| formula | space group | system | experiment | functional | remark | result |
|---|---|---|---|---|---|---|
| LaSi$_{2}$P$_{6}$ | Cmc2$_{1}$, #36 | H at an interstitial site | - | r2SCAN with HSE06 band edges | - | (1+/1-) defect level above the top of the valence band 0.99 eV; (1+/1-) defect level below the bottom of the conduction band 0.47 eV |
| Cu6Ge | R-3m | (10-11) surface, ending in Cu over Cu, Cu and Ge | - | r2SCAN | - | direction-averaged surface stress (tensile positive) 0.8 N/m |
| Mg3ZnO4 | Pm-3m | interstitial Zn | - | HSE06 | further charges may be stable | (2+/1+) defect level above the top of the valence band 3.31 eV; (2+/1+) defect level below the bottom of the conduction band 0.90 eV; (1+/0) defect level above the top of the valence band 3.74 eV; (1+/0) defect level below the bottom of the conduction band 0.46 eV |
| (110)-oriented Fe$_{5}$Co surface | Cmmm, #65 | terminated by a half layer of Fe, with Fe, Fe and Co beneath | - | r2SCAN | - | E$_{surf}$ 2.7 J m⁻² |
| (110)-oriented AlSbO$_{4}$ surface | I4$_{1}$md, #109 | terminated by 2 O, with AlSb beneath | - | r2SCAN | - | surface relaxation Δz of the outer O atoms (relative to the slab center, outward positive) 0.11 angstrom |
| β-Ga2O3 | C2/m | Al on Ga's site next to Ti on Ga's site | - | HSE06 | - | pair binding energy for Fermi level at the host's own trapped hole's level (positive means attraction) 0.01 eV; pair binding energy for E$_{F}$ at midgap (positive means attraction) 0.01 eV; pair binding energy for E$_{F}$ at the CBM (positive means attraction) 0.03 eV; pair binding energy for neutral pair from neutral constituents (positive means attraction) 0.03 eV |
| tetradymite-type Sb$_{2}$Te$_{2}$Se | - | substitutional N on the Te site, in the growth that favours it most | - | r2SCAN+rVV10 with HSE06 band edges | - | formation energy with the Fermi level at midgap 2.55 eV |
| YSbS$_{3}$ | P2$_{1}$/m, #11 | vacancy on the Y sublattice, in the growth that favours it most | - | r2SCAN+rVV10 with HSE06 band edges | further charges may be stable | formation energy with the Fermi level at midgap 0.87 eV |
| IrSb$_{2}$ | P2$_{1}$/c, #14 | H at an interstitial site, in the growth that favours it most | - | r2SCAN with HSE06 band edges | further charges may be stable | formation energy with the Fermi level at midgap 1.41 eV |
| BaZnSnS$_{4}$ | Fdd2, #43 | substitutional Al on the Sn site, site 16b at 0.07 0.38 0.29, in the growth that favours it most | - | r2SCAN+rVV10 with HSE06 band edges | further charges may be stable | formation energy with the Fermi level at midgap 0.31 eV |
| BaTi$_{4}$O$_{9}$ | Pmmn, #59 | substitutional Al on the Ti site, site 4e at 0.25 0.54 0.69 | - | r2SCAN with HSE06 band edges | further charges may be stable | (2+/1-) defect level above the top of the valence band 1.25 eV; (2+/1-) defect level below the bottom of the conduction band 3.18 eV |
| Sr$_{4}$Ta$_{2}$O$_{9}$ | P6$_{3}$/m, #176 | substitutional F on the O site, site 12i at 0.08 0.35 0.6 | - | HSE06 | - | (1+/0) defect level above the top of the valence band 4.77 eV; (1+/0) defect level below the bottom of the conduction band 1.12 eV; (0/1-) defect level above the top of the valence band 5.16 eV; (0/1-) defect level below the bottom of the conduction band 0.73 eV |
| Fe3(PO4)2·8H2O | C2/m | (010) surface, ending in 2 H over 2 O and 2 H | - | r2SCAN+U+rVV10 | - | calculated forbidden gap width at the crystal surface 3.26 eV |
| alpha-Co | P6$_{3}$/mmc, #194 | - | saturation moment per atom 1.72 μB (from saturation magnetisation) | r2SCAN | - | net spin moment 1.8 μB per atom |
| alpha-Al$_{2}$O$_{3}$ | - | Mg-C pair (Mg$_{Al}$–C$_{Al}$) | - | HSE06 | C_Al–Mg_Al(-6) can rearrange into a lower defect; C_Al–Mg_Al(-6) has rearranged away from the named sites; the host may rearrange around C_Al–Mg_Al(-6); some electrons of C_Al–Mg_Al(-6) may be the host's own; C_Al–Mg_Al(-6) may not be converged; shallow levels aren't counted | lowest stable net charge -6 e |
| Cu2MgSiTe4 | I-42m | neutral Te vacancy, Te-rich | - | r2SCAN+rVV10 | - | formation energy 2.6 eV |
| Al$_{4}$GeO$_{8}$ | C2/m, #12 | substitutional Sb on the Ge site | - | HSE06 | - | (1+/1-) defect level above the top of the valence band 4.72 eV; (1+/1-) defect level below the bottom of the conduction band 1.23 eV |
| ZnWO4 | C2/c | - | - | r2SCAN+rVV10 | - | ionisation energy of the monolayer 7.94 eV; single-layer electron affinity 3.94 eV; layer thickness between outermost atomic planes 4.42 angstrom; bulk layer spacing d 6.19 angstrom; shortest interatomic distance between layers 2.71 angstrom |
| Bi$_{12}$SiO$_{20}$ | I23, #197 | - | band gap 3.4 eV (80 K, photocurrent excitation) | r2SCAN | - | calculated VBM–CBM gap 2.9 eV |
| okayamalite (Ca$_{2}$SiB$_{2}$O$_{7}$) | - | substitutional La on the Ca site | - | r2SCAN with HSE06 band edges | - | ZPL (h⁺ capture at q = -1) 5.87 eV; Franck-Condon shift d$_{FC}$ for capture of a hole by a center of charge -1 1.66 eV; average phonon energy for hole capture in charge state -1 78 meV; S (Huang–Rhys, lower bound) for h⁺ capture at q = -1 21.4; classical nonradiative hole-trapping barrier (defect charge -1 before capture) 2.66 eV; peak photon energy emitted if hole capture by the -1 charge state is radiative 4.21 eV |
| (100)-oriented KB$_{5}$O$_{7}$(OH)$_{2}$·H$_{2}$O surface | P2$_{1}$/c, #14 | H-terminated, with O$_{2}$H beneath, from the bulk band edges | - | HSE06 | - | valence band maximum below the vacuum level 8.2 eV |
| KNdS$_{2}$ | R$\bar{3}$m, #166 | substitutional Zr on the Nd site | - | r2SCAN+rVV10 with HSE06 band edges | further charges may be stable; 4f levels left out | (1+/0) defect level above the top of the valence band 2.53 eV; (1+/0) defect level below the bottom of the conduction band 0.59 eV |
| (101)-oriented Th$_{2}$N$_{2}$Te surface | I4/mmm, #139 | Th-terminated, with N beneath | - | r2SCAN | - | E$_{surf}$ 1.1 J m⁻² |
| La₃ZnAlS₇ | P6₃, hexagonal | S vacancy defect, 6c (0.1, 0.58, 0.27) | - | HSE06 | further charges may be stable | (2+/0) defect level above the top of the valence band 2.13 eV; (2+/0) defect level below the bottom of the conduction band 1.18 eV |
| BaCuSeF | P4/nmm, #129 | substitutional Mg on the Cu site | - | r2SCAN with HSE06 band edges | - | 300 K emission peak width (FWHM) for capture of a VBM hole by the -1 charge state 0.46 eV |
| Ca$_{3}$B$_{2}$N$_{4}$ | Pnnm, #58 | vacancy on the N sublattice, site 8h at 0.23 0.41 0.16, in the growth that favours it most | - | r2SCAN with HSE06 band edges | further charges may be stable | formation energy at the VBM for charge state +1 -1.67 eV |
| (101)-oriented CaAu$_{5}$Zn surface | I$\bar{4}$m2, #119 | terminated by a half layer of Ca, with Zn beneath | - | r2SCAN | - | WF 3.4 eV |
| (210)-oriented CaO$_{2}$ surface | Pna2$_{1}$, #33 | O-terminated, with Ca beneath, from the bulk band edges | - | HSE06 | - | valence band maximum below the vacuum level 5.6 eV |
| beta-Si$_{3}$N$_{4}$ | - | O-Ge pair (O$_{i}$–Ge$_{Si}$) | - | PBE0 | - | pair binding energy for Ge$_{Si}^{×}$ + O$_{i}^{×}$ ⇌ (Ge$_{Si}$-O$_{i}$)$^{×}$ (positive means attraction) 0.01 eV |
| antifluorite Mg$_{2}$C | - | substitutional Al on the C site | - | r2SCAN with HSE06 band edges | - | (2+/1+) defect level above the top of the valence band 0.48 eV; (2+/1+) defect level below the bottom of the conduction band 0.92 eV; (1+/0) defect level above the top of the valence band 0.83 eV; (1+/0) defect level below the bottom of the conduction band 0.57 eV; (0/1-) defect level above the top of the valence band 1.16 eV; (0/1-) defect level below the bottom of the conduction band 0.24 eV |
| (0001)-oriented MoFe$_{2}$ Laves phase surface | - | Mo-terminated, with Fe beneath | - | r2SCAN | - | WF 4.4 eV |
| (10$\bar{1}$2)-oriented BaZnSn surface | P6$_{3}$/mmc, #194 | ZnSn-terminated, with 2 Ba beneath | - | r2SCAN | - | WF 3.3 eV |